First-principles data

hydrogen–vacancy complex (one H in V_O) in amorphous InGaZnO4 quenched at a rate of 270 K ps⁻¹, q = 0, d(H–Ga) = 1.79 Å, d(H–In) = 1.97 Å, d_min(H···O) = 2.45 Å by r2SCAN (remark: a learned potential made the glass) → Bader net charge on hydrogen -0.49 e